rev-vdW-DF2 predicts that the reaction OCFO* → CFO* + O* on Ir(100) has an O-C separation at the saddle point for the dissociating bond of 1.77 Å, a magnitude of the TS imaginary frequency with the slab atoms held fixed of 373 1/cm, a net atomic Bader charges summed over the adsorbate in the transition state of -1.02 e and a change in forward activation energy on including zero-point energy of -0.08 eV.